DFT results

Compound & Space group & Case & Theory & Remark & Result & measured \\
\hline
SnPb$_{2}$Br$_{6}$ & R$\bar{3}$m, No. 166 & external pressure of 4 GPa & mTASK & - & calculated E$_{gap}$ 3.45 eV & - \\
Sr2Mn2OTe2F2 & I4/mmm & - & r2SCAN & - & CBM effective mass 0.76 m_e & - \\
SnZrHfS$_{6}$ & P312, No. 149 & - & r2SCAN & - & CBM effective mass 0.54 m_e & - \\
half-Heusler SnCoTa & - & - & PET-OMAD-S (machine-learned potential) & - & V/N 17.0 A^3/atom & - \\
AcLiPH & P4/nmm, No. 129 & - & PBEsol & - & bulk modulus B 58 GPa & - \\
SnBaLi$_{2}$Te$_{2}$Se$_{2}$ & Fmm2, No. 42 & - & HSE06 & - & calculated E$_{gap}$ 1.80 eV & - \\
Pb$_{4}$RuP$_{4}$ & P1, No. 1 & - & PBEsol & - & V/N 24.0 A^3/atom & - \\
BaInAs & P3m1 & on the lattice of BaInSb & r²SCAN0 & - & calculated E$_{gap}$ 1.71 eV & - \\
GaZn$_{2}$SrSi & I4mm, No. 107 & uniaxially strained by +2.4% along [100], zero transverse strain & MS0 & - & DOS near E$_{F}$ (about ±0.2 eV) 0.248 states/eV per atom; strain-induced change in total energy 2.768 meV/atom; uniaxial stress (tension positive) 2.447 GPa & - \\
In$_{2}$SeCl$_{4}$ & I4/mmm, No. 139 & - & PBEsol & - & second-order elastic constant C$_{13}$ 12.80 GPa; second-order elastic constant C$_{33}$ 23.30 GPa; second-order elastic constant C$_{44}$ 5.51 GPa; Poisson's ratio from the Hill-averaged bulk and shear moduli 0.334; v$_{L}$ (polycrystal) 2.590 km/s; transverse acoustic velocity v$_{T}$ in polycrystalline form 1.292 km/s & - \\
KRbCl$_{2}$ & Fm$\bar{3}$m, No. 225 & - & SOGGA & - & second-order elastic constant C$_{44}$ 7.29 GPa; Poisson's ratio from the Hill-averaged bulk and shear moduli 0.274; v$_{L}$ (polycrystal) 3.489 km/s; transverse acoustic velocity v$_{T}$ in polycrystalline form 1.948 km/s; Debye temperature from elastic constants 213.3 K & K0.5Rb0.5Cl (alloy, rock salt, Fm-3m): Poisson's ratio 0.288 (300 K, Hill average from single-crystal constants, resonance), longitudinal speed of sound 3.393 km/s (300 K, Hill average from single-crystal constants, resonance), transverse speed of sound 1.851 km/s (300 K, Hill average from single-crystal constants, resonance), Debye temperature 191 K (300 K, from elastic constants, Hill average from single-crystal constants, resonance) \\
WCr5 & Cmmm & - & TM & doubtful: the run may have ended in a false, metastable or unconverged electronic or spin state & net magnetization 0.00 μB/atom & - \\
Ag$_{2}$Au$_{4}$YLa$_{5}$ & I4mm, No. 107 & - & r2SCAN & - & mass density 9.327 g/cm3; mean nearest-neighbor separation 3.197 Å; lattice parameter along the a axis 5.313 Å; c lattice constant 22.54 Å; average Ag-site bond length (14 nearest neighbors) 3.475 Å & - \\
Al$_{4}$SrS$_{7}$ & C2/c, No. 15 & - & LDA & doubtful: it includes the strain energy of another functional's geometry & heat of formation -1.36 eV atom⁻¹ & - \\
Ti2GeSi3 & C2 & - & SG4 & doubtful: it includes the strain energy of another functional's geometry & heat of formation -0.69 eV atom⁻¹ & - \\
GaCd$_{2}$Au & R3m, No. 160 & at the lattice parameters of AuIn$_{2}$Ga & PBEsol & - & product of resistivity and electron mean free path in the ab plane 10.94 10⁻¹⁶ Ω m²; (ρλ)_c 10.54 10⁻¹⁶ Ω m² & - \\
Ta$_{2}$Hf & P6/mmm, No. 191 & - & LDA (VWN) & - & DOS near E$_{F}$ (about ±0.2 eV) 1.363 states/eV per atom; average electron speed at the Fermi level 3.149 10⁵ m/s & - \\
In$_{3}$Au$_{2}$Sb & R3m, No. 160 & - & PBEsol & - & electrical resistivity at 300 K 17.6 μΩ·cm & - \\
Au$_{2}$AgLa & I4/mmm, No. 139 & at the lattice parameters of LaRhAu$_{2}$ & vdW-DF-C09 & - & DOS near E$_{F}$ (about ±0.2 eV) 0.618 states/eV per atom; average electron speed at the Fermi level 4.670 10⁵ m/s & - \\
CuRh & P4/nmm, No. 129 & - & r²SCAN+SOC & doubtful: it includes the strain energy of another functional's geometry & heat of formation 0.04 eV atom⁻¹ & - \\
Sb$_{2}$Ga$_{2}$PAs$_{3}$ & Pmm2, No. 25 & - & PBEsol+D3(BJ) & - & heat of formation 0.21 eV atom⁻¹ & - \\
Pt$_{2}$S$_{3}$Te & P3m1, No. 156 & - & rVV10 & without LO-TO splitting & highest Γ-point phonon frequency 304 1/cm & - \\
V$_{2}$Nb$_{2}$CN$_{3}$ & Pm, No. 6 & - & PBEsol & - & DOS near E$_{F}$ (about ±0.2 eV) 0.549 states/eV per atom; polycrystalline shear modulus in the Voigt-Reuss-Hill approximation 145.8 GPa; VRH Young's modulus 371.3 GPa; Poisson's ratio from the Hill-averaged bulk and shear moduli 0.273; v$_{L}$ (polycrystal) 7.982 km/s; transverse acoustic velocity v$_{T}$ in polycrystalline form 4.460 km/s & - \\
Au$_{2}$Rb$_{5}$CsBr$_{4}$ & C2/m, No. 12 & (001) biaxial strain, ε = -1.5% & r²SCAN+D4 & - & strain-induced change in total energy 0.903 meV/atom; mean in-plane stress (negative in compression) -0.231 GPa & - \\